Simulation summary

HSE06 predicts that adjacent substitutional niobium (on the molybdenum site) and oxygen (on the tellurium site) in free-standing monolayer 2H-MoTe2 (remark: such values missed their lab check) has a (0/-) thermodynamic transition level above the valence band edge of 0.61 eV, a (0/-) thermodynamic transition level below the conduction band edge of 0.96 eV and an ε(0/-1) − E_vac of -4.60 eV.
PBEsol predicts that an adsorbed Mo monomer on I-modified Cu(111) (¼ ML I) (remark: not checked against measurements; the adatom is only metastable, as it can enter the surface; the adatom is metastable, as it's lower once it enters or rearranges the surface; it may sink or react before it hops; the added element's arrangement is assumed) has an adatom migration barrier for hopping in the most favorable direction of 0.271 eV.
r2SCAN-D4//ωB97X-D3(BJ) predicts that the gas-phase ion-pair formation e⁻ + Si(NMe2) → Si⁻ + NMe2⁺ (rearranged) + e⁻ (remark: not checked against measurements) has a 0 K thermochemical limit for the reaction of 8.26 eV.
RPBE at r2SCAN's lattice gives a native C interstitial next to vanadium incorporated on the Si sublattice in 4H-SiC [P63mc, #186] (4H, q = +2, Cs symmetry) (remark: further local modes may be missing) a ⟨d(C–C)⟩ over 2 C neighbors of the defect C of 1.458 Å.
HSE06 gives an O atom (bonded to 3 Hf at 2.04 to 2.24 Å; 2.5 Å from the defect's centre; 4.7 Å into the amorphous HfO2 from the SiO2/HfO2 interface nearest the channel's lower face) at an O vacancy (charge +2; 4.8 Å into the amorphous HfO2 from the SiO2/HfO2 interface nearest the channel's upper face) in a stack of (110) silicon with HfO2 over an interlayer of SiO2 (remark: one small model of the interface; includes a wider rearrangement of the stack) a ground-state O partial charge from intrinsic atomic orbitals of -0.81 e.
detailed balance with unit sticking on r2SCAN+rVV10//rev-vdW-DF2 predicts that Ni(CH2CHCH2)2 adsorbed on Ni-terminated δ-Ni2Si(100) (axes b < a < c) (remark: the same calculation in rev-vdW-DF2 missed its lab check on binding energies) has a log10 of the desorption rate constant in s⁻¹ at 200 °C of -17.5, a log10 of the desorption rate constant in s⁻¹ at 300 °C of -11.3 and a log10 of the desorption rate constant in s⁻¹ at 400 °C of -7.0.
RPBE//rev-vdW-DF2 gives the reaction CH3CH(CH3)OH* → CH3C(CH3)OH* + H* on Mo(110) precovered with 1.1 PhMe per nm² (1.75 nm² cell) an intrinsic activation energy of the surface step, from the adsorbed reactant of 1.16 eV.
r2SCAN gives Li incorporated on the Ga sublattice next to B incorporated on the Ga sublattice in α-GaN (charge -1, C1 symmetry, local vibrational mode: the 9th highest of 9, in a phonon gap) (remark: its lab check passed, but had no case like this) a harmonic vibrational frequency shift on substituting ¹⁰B for the defect's ¹¹B of 1.7 cm^-1, a Δω_harm (⁷Li → ⁶Li at the defect) of 6.6 cm^-1 and a harmonic wavenumber shift Δν for ¹⁵N-for-¹⁴N substitution at one nitrogen atom 1.60 Å from the defect's boron of -4.9 cm^-1.